Calculated properties

RbNaCdTe₂ [P2/m]
functional: MACE-MPA-0 (machine-learned potential)
relative energy vs. I4̄m2 ordering: -14.92 meV/atom

In2Ga2BAs5 [Imm2], Imm2 order with 20% unlike pairs
functional: DFT-HSE06
relative energy vs. I4̄m2 ordering: -3.425 meV/atom

LaMnRuP₂ [F222]
functional: vdW-DF-C09
remark: doubtful: it includes the strain energy of another functional's geometry
relative energy vs. I4̄m2 ordering: -22.59 meV/atom

InGa₂Al₂P₅ [C222₁]
functional: TM
remark: doubtful: it includes the strain energy of another functional's geometry
relative energy vs. I4̄m2 ordering: -4.666 meV/atom

CrHfCN [Fdd2]
functional: GAM
remark: doubtful: it includes the strain energy of another functional's geometry
relative energy vs. I4̄m2 ordering: -11.92 meV/atom

SrFeRhAs₂ [C2]
functional: DFT-HSE06
remark: doubtful: it includes the strain energy of another functional's geometry
relative energy vs. I4̄m2 ordering: -24.45 meV/atom

CaFeNiSi₂ [F222]
functional: DFT (LDA)
remark: doubtful: it includes the strain energy of another functional's geometry
relative energy vs. I4̄m2 ordering: -3.724 meV/atom

CsRbAg₂Br₆ [P4/mmm], P4/mmm order with 33% unlike pairs
functional: TM
remark: doubtful: it includes the strain energy of another functional's geometry
relative energy vs. I4̄m2 ordering: -1.095 meV/atom

Ag₂InSbSe₄ [Cmme]
functional: MS-B86bl
remark: doubtful: it includes the strain energy of another functional's geometry
relative energy vs. I4̄m2 ordering: -0.319 meV/atom

GeSc₂S₄ [Cccm]
functional: DFT (LDA)
remark: doubtful: it includes the strain energy of another functional's geometry
relative energy vs. I4̄m2 ordering: 10.85 meV/atom